Simulation summary

With r²SCAN+rVV10, we obtain for CdAu2O4 (I4_1/a) a theoretical density of 10.81 g/cc, a ΔE vs. competing phases of -132 meV/atom and an energy of cohesion of 3.54 eV atom⁻¹.
Experiment gives GaAs (zincblende, F-43m) a density of 5.36 g/cm³. Calculations on GaAs (Pnma) with vdW-DF3-opt2 yield a theoretical density of 4.40 g/cc and a ΔE vs. competing phases of 191 meV/atom.
With r²SCAN, we obtain for Hf18Si11N31 (P-62m) a theoretical density of 9.23 g/cc, a ΔE vs. competing phases of 155 meV/atom, an energy of cohesion of 6.72 eV atom⁻¹ and a total density of states (TDOS) at E_F of 0.10 per eV per atom.
With r²SCAN, we obtain for In2Mo5O10 (C2/m) (non-spin-polarized) a theoretical density of 7.23 g/cc, an energy of cohesion of 5.36 eV atom⁻¹ and a total density of states (TDOS) at E_F of 0.471 per eV per atom.
With r²SCAN, we obtain for PdHfTi2S6 (P312) a theoretical density of 4.99 g/cc, a ΔE vs. competing phases of 33 meV/atom, an energy of cohesion of 5.19 eV atom⁻¹ and a total density of states (TDOS) at E_F of 0.30 per eV per atom.
When SiO2 (hexagonal) is measured, the density is 2650 kg/m³ (298 K). When SiO2 (phase not stated) is measured, the cohesive energy is 6.43 eV per atom (heats of formation). Calculations on SiO2 (C2/m) with r²SCAN yield a theoretical density of 2.30 g/cc, a ΔE vs. competing phases of 26 meV/atom and an energy of cohesion of 6.44 eV atom⁻¹.
Calculations on KNbTe2 (P6_3/mmc) with r²SCAN+rVV10 yield a theoretical density of 5.76 g/cc and an energy of cohesion of 3.96 eV atom⁻¹.
Calculations on TlAl3N4 (Pmn2_1) with r²SCAN yield a theoretical density of 5.99 g/cc and an energy of cohesion of 4.97 eV atom⁻¹.
With r²SCAN+rVV10, we obtain for NiPd2Te3Se3 (P31m) a theoretical density of 7.70 g/cc, a ΔE vs. competing phases of 26 meV/atom, an energy of cohesion of 3.59 eV atom⁻¹ and a total density of states (TDOS) at E_F of 0.38 per eV per atom.
Calculations on Sr2MnGe3(PO4)6 (P-1) with r²SCANh yield a theoretical density of 3.99 g/cc and a ΔE vs. competing phases of 27 meV/atom.
With r²SCAN+rVV10, we obtain for Ca2SnO2 (P4/nmm) a theoretical density of 4.54 g/cc, a ΔE vs. competing phases of 154 meV/atom, an energy of cohesion of 5.19 eV atom⁻¹ and a total density of states (TDOS) at E_F of 0.12 per eV per atom.
Calculations on BaSc2Te4 (Pnma) with r²SCAN+rVV10 yield a theoretical density of 5.49 g/cc, a ΔE vs. competing phases of -32 meV/atom and an energy of cohesion of 4.62 eV atom⁻¹.